According to r²SCAN, dissolved Zn in cubic RuSi (ruthenium monosilicide) (Pm3̄m, no. 221) (chemical potentials bounded by the elemental phases or spontaneous vacancy formation, competing compounds not considered) (remark: this method missed its lab check; this route is in doubt) has a Q (V_Ru mechanism, equilibrium, Ru-rich, from the most stable site) of 7.17 eV and an activation energy for Ru-vacancy-mediated diffusion at equilibrium under Si-rich conditions, referenced to the most stable site of 6.36 eV.